First-principles data

Within OFR2, monoclinic ordered Al0.25In0.5Ga0.25Te0.5Se0.25S0.25 (Cm) (remark: doubtful: it includes the strain energy of another functional's geometry) is found to have an E_mix (ref. In3GaTe2SeS and Al3GaTe2SeS, both Cm) of 4.204 meV per atom.